Calculated properties

Calculations on the Cu(Zn) defect (site 2 of 2) in rhombohedral BeHgZn₂S₄ [No. 160] (1 in 8) with DFT (PBEsol) yield a substitution energy of 1.28 eV. Calculations on a (001) film of MnAl2Ge (about 8 Å thick (on the ordered crystal's own axes), with Tl for the outermost Al) with DFT (PBEsol) yield a mean distance to the nearest neighbour of 2.605 Å, a height between the outermost atoms of 8.555 Å and a distance from a replaced site to the nearest atom of the rest of the film of 3.086 Å. Calculations on the (001) surface of MgY$_2$Se$_3$ [I4/mmm] (thickness t = 8.6 Å) with mBEEF (remark: doubtful: it includes the strain energy of another functional's geometry) yield a surface energy of 0.79 J/m². With revTPSS, we obtain for ZnCdW$_2$Se$_8$ [P2] a computed band gap of 0.00 eV. With HSE03, we obtain for V$_9$W [P2$_1$/m] a computed band gap of 0.00 eV. Calculations on a neutral Ge vacancy (site 13 of 13) in SnGe13 [R3m] (42-atom cell, Sn-rich) with DFT (r2SCAN) yield a formation energy of 1.10 eV. Calculations on Cd$_2$SnSiP$_4$ [I$\bar{4}$] with hybrid DFT (HSE06) yield a formation energy of -0.22 eV per atom. Calculations on the (101) surface of Mg$_2$Rh$_3$In [P4/mmm] (thickness t = 11.9 Å) with DFT (PBEsol) yield a work function of 3.91 eV. With r²SCAN+SOC, we obtain for a substitutional zirconium impurity at the yttrium site (14-fold site) in Y$_5$Zn$_2$Bi [I4/mcm] (sublattice concentration 1/20) a density of states within about 0.4 eV of the Fermi level of 0.849 states/eV per atom. Calculations on a substitutional lead impurity at the silicon site (3-fold site) in Sc$_3$Cu$_4$Si$_4$ [C2/m] (sublattice concentration 1/12) with r²SCAN+SOC yield a density of states within about 0.4 eV of the Fermi level of 0.241 states/eV per atom. Calculations on the (100) surface of BaRhIrSn$_2$ [I$\bar{4}$m2] (thickness t = 4.4 Å) with DFT (PBEsol) yield a surface energy of 0.99 J/m². Calculations on SrAgCrTe$_3$ [P2$_1$/m] with LDA+U yield a largest spin moment on one atom of 3.564 μB. Calculations on orthorhombic ScTaNi₄Ga₂ [No. 38] with hybrid DFT (HSE06) yield a computed band gap of 0.00 eV. Calculations on a neutral gallium vacancy (site 4 of 5) in Ga$_5$Al$_2$As$_6$Sb [R3m] (42-atom supercell) with DFT (r2SCAN) (remark: doubtful) yield a net spin moment of the cell of 1 μB. Calculations on a substitutional boron impurity at the carbon site in FeAg$_3$C$_6$N$_6$ [P$\bar{3}$1m] (sublattice concentration 1/12) with DFT (PBEsol) yield a density of states within about 0.4 eV of the Fermi level of 0.288 states/eV per atom, a spin polarisation near the Fermi level of -30.76 %, a net spin moment of the cell of 0.997 μB and a largest spin moment on one atom of 0.579 μB. With HISS, we obtain for the (110) surface of IrPdCuGa [F$\bar{4}$3m] (thickness t = 8.4 Å) a work function of 5.05 eV.